Ca2ZrTiO6 in C2/m by LDA (remark: doubtful: it includes the strain energy of another functional's geometry) -> CaTiO₃–CaZrO₃ mixing energy (Imma endmembers as reference) 13.27 meV/atom